crystal & system & method & remark & polar angle of the GaCl2(OH) flight direction upon escape from the surface [degrees] & lateral kinetic energy of GaCl2(OH) as it clears the surface [eV] & ro-vibrational KE of GaCl2(OH) upon detachment from the surface [eV] & kinetic energy in the slab upon escape of the GaCl2(OH) species [eV] & max. displacement in the slab as the GaCl2(OH) group gets clear [Å] \\
\hline
initially bare amorphous InGaZnO4, then modified (added HCl: 6.0 per nm²) & recoil ejection of GaCl from the surface, kick along the outward normal to the group GaCl as a whole with ligands that it shared with its neighbours, which has 4 Ga-O and 1 Cl-Zn bonds to the surface and whose Ga lies 3.52 Å below the highest atom, 1.16 nm² cell at 0 K, one trajectory after a recoil of 14.28 eV & r2SCAN molecular dynamics & may be off, as the trajectory didn't conserve energy well; a learned potential made the glass & 40 & 0.51 & 1.36 & 3.50 & 1.75 \\